NbMo3Te8 (Pm) was studied in PBE+D3(BJ), where its mean distance from Mo to its 8 nearest neighbours equals 2.792 Å. Within rVV10, MoZrTe₄ (P2₁/m) is found to have a mean distance from Mo to its 8 nearest neighbours of 2.882 Å.